{"formula": "KCu2InF8", "sg": "I422", "xc": "HSE06", "calculated least direct gap [eV]": 5.49}
{"formula": "Ta₂Pt₉Cu", "sg": "P4/mmm", "xc": "r2SCAN", "mean Bader basin volume (Ta) [Å³]": 11.6, "mean Bader basin volume (Pt) [Å³]": 16.6, "mean Bader basin volume (Cu) [Å³]": 10.6}